CaIn2Ge2 (space group P-3m1), (11-20) surface, 8.9 Å film by TM (remark: doubtful: it includes the strain energy of another functional's geometry) → surface energy per unit area 0.8 J m⁻²
NiAl5 (space group P4/mmm), (110) surface, 5.9 Å film by EAM (force field) → surface energy per unit area 1.2 J m⁻²
Ca5Au4In (space group P4/mmm), (101) surface, 10.5 Å film by DFT-PBEsol → surface energy per unit area 1.0 J m⁻²
LaRh2SbAs(1 0 0) surface (space group P4/nmm), 8.8 Å film by DFT (LDA) (remark: doubtful: it includes the strain energy of another functional's geometry) → surface energy per unit area 1.3 J m⁻²
CaLaZnIn (space group F-43m), (110) surface, 10.7 Å film by DFT (LDA) (remark: doubtful: it includes the strain energy of another functional's geometry) → surface energy per unit area 0.9 J m⁻²
lanthanum fluoride sulfide(11-20) surface (space group P-6m2), 16.4 Å film by DFT-HSE06 → surface energy per unit area 0.9 J m⁻²
IrZn8 (space group I4/mmm), (100) surface, 16.3 Å film by PET-MAD-S 1.6 (machine-learned potential) → surface energy per unit area 1.0 J m⁻²
K2BaCd2Te4(0 1 0) surface (space group C2/m), 6.9 Å film by SevenNet-0 (machine-learned potential) → surface energy per unit area 0.3 J m⁻²